Calculated properties

orthorhombic LuCu2 in Imma was studied in RPBE + Boltzmann transport (remark: the same calculation in r2SCAN missed its lab check), where its phonon-limited electrical resistivity along a at 295 K equals 11.6 μΩ·cm, its ρ_b(295 K), phonon-limited equals 19.9 μΩ·cm, its c-axis phonon-limited resistivity at 295 K equals 22.7 μΩ·cm and its orientationally averaged phonon-limited resistivity at 295 K equals 16.6 μΩ·cm.